Pd5CuHg3 (I4mm), pair: Cu Hg | PET-MAD, in a cluster expansion on structures that the potential relaxed and DFT didn't | energy of ordering from the cluster expansion of a machine-learned force field: 9 meV per atom